Simulation summary

## hexagonal ZnTiO3
vdW-DF3-opt2 results
formation energy: -2.59 eV per atom
measured: formation enthalpy = -309.1 kcal/mol (298 K)

## Tb3Co2Ge4 in C2/m
r2SCAN results
formation energy: -0.74 eV per atom

## K2Mg(CO3)2 in R-3m
optB86b-vdW results
formation energy: -2.05 eV per atom

## YPdZn in P-62m
r2SCAN results
formation energy: -0.76 eV per atom

## La2C in P4/mmm, no spin
rev-vdW-DF2 results
formation energy: 0.03 eV per atom

## ZrNbNi6 in P-6m2
revTPSS results
formation energy: -0.37 eV per atom

## Ga4V2O9 in C2/m
r²SCAN+U results
formation energy: -2.29 eV per atom

## PrPd3Sb2 in C2/m
r2SCAN results
formation energy: -0.84 eV per atom

## MnZn2Ga in P4/mmm
r2SCAN results
formation energy: -0.13 eV per atom

## CsMg4P3 in P4/mmm
r2SCAN results
formation energy: -0.81 eV per atom

## Ge5Se6 in R-3m
r²SCAN+D4 results
formation energy: -0.19 eV per atom

## Ir2Be2Al in P4/mbm
r2SCAN results
formation energy: -0.69 eV per atom

## ScV3O9 in P21/m
HSE06 results
formation energy: -2.59 eV per atom

## Al3BN4 in Cm
r2SCAN results
formation energy: -1.31 eV per atom

## SrCu2(SeO3)2Cl2 in P21
r²SCAN+U results
formation energy: -1.36 eV per atom

## K3MnO3 in P21/c
r2SCAN results
formation energy: -1.72 eV per atom